First-principles data

| compound | case | functional | remark | transition level below conduction band (+1/-1) [eV] |
|---|---|---|---|---|
| one F atom replacing one O atom in a-InGaZnO4 cooled at a rate of 270 K ps⁻¹ | at an O site originally bonded to Ga at 1.88 Å, In at 2.08 Å, Zn at 2.28 Å, In at 2.36 Å | HISS | a learned potential made the glass; not checked against measurements; one site in one model; includes a lasting rearrangement of the glass | -0.30 |